First-principles data

Nb2Ir2InSb (No. 122) | r2SCAN meta-GGA (remark: signs depend on the cell's orientation) | piezoelectric coefficient d14: 12.5 pC/N | piezoelectric coefficient d36: 12.9 pC/N
Y3MgAlS7 (No. 173) | r2SCAN meta-GGA (remark: signs depend on the cell's orientation) | piezoelectric coefficient d14: 1.4 pC/N | piezoelectric coefficient d15: 0.7 pC/N | piezoelectric coefficient d31: 1.2 pC/N | piezoelectric coefficient d33: -9.8 pC/N